DFT results

Compound & Symmetry & Case & Method & Remark & Result \\
\hline
orthorhombic C₂NOZr₄ & Imma, no. 74 & - & DFT (PBEsol) & - & DOS near EF (about ±0.4 eV) 0.271 states/eV per atom; configurational energy (Cmmm ordering taken as zero) -13.10 meV atom⁻¹ \\
hexagonal C₂GePTi₄ & P6̄m2, no. 187 & uniaxially strained by -0.5% along [112̄0] & r2SCAN meta-GGA & - & a-axis lattice constant 3.142 angstrom; unit-cell parameter c 12.17 angstrom; density 5.109 g/cm3; mean nearest-neighbour distance 2.261 angstrom; smallest first-neighbour distance of germanium 2.742 angstrom; largest Ge–ligand distance in the first coordination shell 2.743 angstrom \\
monoclinic PtSe₄Te & C2/m, no. 12 & - & SCAN+rVV10 & doubtful: it includes the strain energy of another functional's geometry & formation energy per atom -0.17 eV per atom \\
tetragonal Pd₂Sn₂U & I4/mmm, no. 139 & - & MACE-MPA-0 (machine-learned potential) & doubtful: it relaxed to a cell whose proportions differ from the given one's by over 8% & ω_max(Γ) of the simulation cell 187.7 1/cm \\
rhombohedral CO₂ & R3̄c, no. 167 & 1 GPa & r2SCAN+D3(BJ) & doubtful & hole eff. mass (directional harmonic avg.) 4.154 m_e \\
FeNiF6 & R-3 & at 8 GPa & r2SCAN meta-GGA & - & theoretical bandgap 0.00 eV \\
W3MoO12 & Cm & - & DFT (PBEsol) & - & V/N 14.0 Å³ per atom \\
tetragonal AlCdMg₆ & P4/mmm, no. 123 & - & PBEsol+D3(BJ) & doubtful: it includes the strain energy of another functional's geometry & formation energy per atom -0.02 eV per atom \\
trigonal Cd₄HgS₆Zn & P3m1, no. 156 & at the lattice parameters of Cd₄HgZnSe₆ & PET-OMAD-S (machine-learned potential) & - & bulk modulus K 33 GPa \\
GaAlPAs & Pmm2 & -3% biaxial strain in the (001) plane & DFT-LDA & - & theoretical lowest direct bandgap 1.394 eV \\
Sc5Hf3As8 & R-3m & - & DFT (PBEsol) & without LO-TO splitting & highest Γ-point phonon frequency 268 1/cm \\
orthorhombic MoS₈W₃ & Imm2, no. 44 & uniaxially strained by -1.5% along [100] & rev-vdW-DF2 & - & hole eff. mass (directional harmonic avg.) 0.744 m_e; strain-induced change in total energy 3.083 meV atom⁻¹; uniaxial stress (tension positive) -3.593 GPa \\
tetragonal Al₃La₂Pd₄Si & P4̄m2, no. 115 & biaxial ε∥ = +1.6%, (100) plane & DFT (PBEsol) & - & V/N 19.2 Å³ per atom \\
Ag & Fm-3m & +1.5% biaxial strain in the (111) plane & LAK & - & DOS near EF (about ±0.2 eV) 0.276 states/eV per atom; mean carrier speed at the Fermi energy 14.45 10⁵ m/s \\
tetragonal GaNi₃ & I4/mmm, no. 139 & - & DFT (PBEsol) & - & V/N 11.0 Å³ per atom \\
monoclinic Ag₂MgS₂Se₂Si & C2, no. 5 & - & SCAN0 & - & theoretical bandgap 3.10 eV \\